formula; space group; functional; mean Bader charge on protactinium atoms [e]; mean Bader charge on phosphorus atoms [e]; mean Bader charge on oxygen atoms [e]; mean Bader charge on fluorine atoms [e]
F2 O6 P2 Pa1; No. 164; r2SCAN+rVV10; 2.90; 3.92; -1.51; -0.84